Simulation summary

crystal, case, theory, remark, result
"Si(100)-(2×1), with one OH and one H on each dimer, and every OH on the same side of the row", "band of the rock of CH3 bonded to N (mixed with the rock of CH3 bonded to C; the higher in wavenumber of 2 such; 3 modes per cell) at the reacting site after the step O-H* + Hf(NEtMe)4 → O-Hf(NEtMe)3* + HNEtMe, 1.2 nm² cell", DFT (PBEsol), not checked against measurements; the product may have lower forms, infrared band strength per cell for out-of-plane polarisation 26 km/mol
bare Mo(110) surface, "Mo(C6H6)2 adsorbed on a full inhibitor layer of acetylacetone (enol) (bound by Hacac → C5H7O2* + ½ H2; 3.3 per nm²), lateral cell area: 1.54 nm²", transition-state theory on rev-vdW-DF2//r2SCAN+rVV10, not checked against measurements; a structure isn't fully relaxed; with estimated vibrations, Arrhenius E_a for molecular desorption at 250 °C 0.35 eV; log10(k_des/s⁻¹) for molecular desorption at 150 °C 12.2; log10(k_des/s⁻¹) for molecular desorption at 250 °C 13.0
gas-phase reaction RuO4 + SiCl(OSiH3)3 → RuO3(OSi(OSiH3)3)Cl, second reactant: a molecular model of a chloride; surface modeled: silica, r2SCAN-D4//ωB97X-D3(BJ), not checked against measurements, H(TS) − H(separated reactants) at 298 K on the singlet (S = 0) surface 115.5 kJ mol⁻¹
substitutional F at the O site in amorphous InGaZnO4, "Fermi energy at the conduction band edge, ½F2 and ½O2 reference states, O site formerly bound to Ga (1.81 Å), Zn (2.00 Å), In (2.10 Å)", HISS, a learned potential made the glass; not checked against measurements; one site in one model, "defect formation energy, q = +1 -0.52 eV"